Formula	Space group	System	Theory	Remark	Result
2H-YCuO2	P63/mmc	-0.5% biaxial strain in the (0001) plane	r2SCAN meta-GGA	-	volume per atom 15.2 Å3/atom
Na₂RuO₂Cl₄	I4/mmm	-	r2SCAN meta-GGA	-	ΔEf -1.26 eV/atom
ordered Al₀.₇₅In₀.₂₅O	Amm2	-	PBEsol+D3(BJ)-ATM	-	volume per atom 13.8 Å3/atom
Al4Sb3As	Pm-3m	-	PET-OMat-S (machine-learned potential)	doubtful: the cell and its end members may not have kept one structure	mixing energy relative to AlAs and AlSb in the Fm3̄m structure 40.11 meV atom⁻¹
LiMgZn₃Al	R3m	-	HSE06 hybrid DFT	doubtful	mean density of states in a window of roughly ±0.4 eV centred on EF 0.217 states/eV per atom
SrPbBrCl₃	Pmm2	-	r2SCAN meta-GGA	-	maximum phonon frequency at Γ (simulation cell) 189.6 cm⁻¹
CSe₂	Cmce	under 4.5 GPa pressure	DFT-LDA	-	volume per atom 19.6 Å3/atom
Ba3MgN	Pm-3m	-	r2SCAN meta-GGA	-	mean density of states in a window of roughly ±0.2 eV centred on EF 0.995 states/eV per atom; direction-averaged Drude plasma frequency 2.988 eV; orientationally averaged ρλ figure of merit 23.31 10⁻¹⁶ Ω m²
ordered Mg₀.₂₅Cd₀.₂₅Hg₀.₅S	Cm	-	MACE-MPA-0 (machine-learned potential)	-	Hill shear modulus 15.77 GPa; Hill Young's modulus EH 42.87 GPa; νH 0.359; longitudinal acoustic velocity (polycrystalline average) 3.670 km/s; polycrystalline shear wave velocity 1.720 km/s; ΘD (elastic) 194.7 K
CrB-type VB	Cmcm	-0.8% axial strain in the [010] direction	HSE06 hybrid DFT	without LO-TO splitting	maximum zone-center phonon frequency (no LO-TO splitting) 791 cm⁻¹
Mg3Cd2ZnO6	Amm2	-	HSE06 hybrid DFT	doubtful: it includes the strain energy of another functional's geometry	ΔEf -1.92 eV/atom
HfScZnGa	I4̄m2	at the lattice parameters of HfTiZnGa	WC	-	mean density of states in a window of roughly ±0.2 eV centred on EF 0.724 states/eV per atom; ⟨vF⟩ 3.558 10⁵ m/s
Ga₅BAs₆	Pmm2	-	PET-OMAD-S+D3(BJ) (machine-learned potential)	-	directionally averaged lattice thermal conductivity κL at 300 K 19.08 W m⁻¹ K⁻¹; mean κ_lat of the monoisotopic crystal at T = 300 K 19.38 W m⁻¹ K⁻¹
In₃Ga₄Sb₇	R3m	-	DFT (PBEsol)	-	lowest Γ-point phonon frequency excluding acoustic modes (imaginary reported as negative) 22.17 cm⁻¹; directionally averaged lattice thermal conductivity κL at 300 K 8.908 W m⁻¹ K⁻¹; lattice thermal conductivity perpendicular to the c axis at 300 K 9.672 W m⁻¹ K⁻¹; κL,c(300 K) 7.381 W m⁻¹ K⁻¹; mean κ_lat of the monoisotopic crystal at T = 300 K 8.986 W m⁻¹ K⁻¹
CeFeGe₃	I4mm	+2% axial strain in the [001] direction	r2SCAN meta-GGA	-	strain energy 3.220 meV atom⁻¹; σ_uniaxial (tensile > 0) 2.966 GPa
ordered In₀.₇₅Ga₀.₂₅P₀.₅Sb₀.₅	R3m	biaxially strained by +2.4% in the (0001) plane	SevenNet-0 (machine-learned potential)	-	strain energy 6.973 meV atom⁻¹; ⟨σ∥⟩ (tension positive) 1.500 GPa